Within HSE06, monoclinic VTaCs2Cl12 in P2/m is found to have an atomic volume of 34.7 A^3/atom. Within SG4, the (001) surface of PtCu5Zn6 in Immm (11.5 Å film) is found to have a work function of 4.46 eV. Within PBEsol+D3(BJ), a P-on-Se substitution (P_Se) in rhombohedral In3Se in R-3m (1 in 7) is found to have a density of states N(E) averaged over approximately EF ± 0.4 eV of 0.393 states/eV per atom. Within r2SCAN+SOC, a neutral Ir-on-W antisite in W2Ir9Pd in P4/mmm (48-atom cell, from the pure elements) (remark: doubtful: it includes the strain energy of another functional's geometry) is found to have a defect formation energy of 1.75 eV. the cubic FeRuTiGe (110) surface in F-43m (8.3 Å film) was studied in LDA (remark: doubtful: it includes the strain energy of another functional's geometry), where its surface energy per unit area equals 2.61 J/m². Within MS0, trigonal Hf6BGe2 in P31m is found to have a density of states N(E) averaged over approximately EF ± 0.4 eV of 0.664 states/eV per atom. A Na-on-Pb substitution (Na_Pb) (site 2 of 7) in monoclinic Pb7S3Se3Te in Cm (1 in 21) was studied in LDA (remark: doubtful: it includes the strain energy of another functional's geometry), where its substitution energy E_sub equals -0.85 eV. Within r2SCAN, monoclinic Ni6Pd2Fe in C2/m is found to have an atomic volume of 11.8 A^3/atom. Within HSE06, a (110) film of CdSnSb2 (about 14 Å thick) is found to have a calculated lowest direct bandgap of 0.986 eV. A Li-on-Ag substitution (Li_Ag) (next to 3 In and 6 Sr) in trigonal InAgSr in P31m (1 in 9) was studied in r2SCAN+SOC, where its density of states N(E) averaged over approximately EF ± 0.4 eV equals 0.560 states/eV per atom. A (11-20) film of Pt2PdTe6 (about 10 Å thick ({10-10} on the underlying hexagonal axes), with S for the outermost Te) was studied in HSE06, where its calculated energy gap equals 0.00 eV. tetragonal Pt4Zr3As4 in I-42m was studied in PET-MAD-S 1.6 (machine-learned potential), where its atomic volume equals 21.0 A^3/atom. tetragonal Al2MgGeN4 in I-42m was studied in PBEsol, where its elastic tensor component C33 equals 233.4 GPa, its elastic tensor component C44 equals 154.6 GPa, its Poisson's ratio from the Hill-averaged bulk and shear moduli equals 0.268, its longitudinal wave velocity of the polycrystalline aggregate equals 8.965 km/s, its isotropic aggregate VS equals 5.048 km/s and its Debye temperature from elastic constants equals 749.6 K. In7AlPAs7 in Pmm2 was studied in PBEsol, where its cell length a equals 4.248 Å, its b equals 4.253 Å and its length of lattice vector c equals 24.02 Å. Within r2SCAN, tetragonal SnPdBaSi2 in I4mm is found to have a cell length a of 4.621 Å and a length of lattice vector c of 10.56 Å. Within SevenNet-0 (machine-learned potential), InNbO4 in P2/c is found to have a bulk elastic modulus of 153 GPa. Measurements on InNbO4 (P2/c) find a bulk modulus of 179 GPa (wolframite).